Simulation summary

compound; system; functional; remark; result
baddeleyite (ZrO2); Te substitutional on O, charge -1, spin 1/2, on the O site with 3 Zr at a mean 2.09 Å, about C1 symmetry, nucleus: Zr with 7 O at 2.06 to 2.26 Å, 3.22 Å from the atom with the most spin; HSE; "hardly checked against measurements for such a metal; much of the isotropic part may be the PAW potential's error; the isotropic part is numerically unsure by about 3 MHz; the orbital term is left out, and may be large; the isotropic part lacks core polarization"; "⁹¹Zr hyperfine interaction tensor eigenvalue closest to zero 4.78 MHz; ⁹¹Zr principal hyperfine coupling constant of intermediate magnitude 7.12 MHz; largest-magnitude principal value of the ⁹¹Zr hyperfine tensor 8.20 MHz"
amorphous 1:3:2 indium-gallium-zinc oxide; "O atom (bonded to 2 In and 1 Ga; 3.83 Å from the defect) at an O vacancy (charge +2; the missing O was bonded to 1 In, 1 Ga and 2 Zn; nearest metals Ga at 2.0 Å, Zn at 2.1 Å, Zn at 2.5 Å, In at 2.7 Å and Ga at 3.5 Å)"; r²SCAN; "not checked against measurements; a learned potential made the glass; includes a lasting rearrangement of the glass; without the cell's charged background, about 0.2 eV higher per unit of positive charge; with the core hole its sign may differ"; "initial-state O 1s binding energy relative to the average for oxygen in the defect-free film -0.06 eV; initial-state contribution to the O 1s binding energy shift, referenced to the same atom with no defect present 0.08 eV"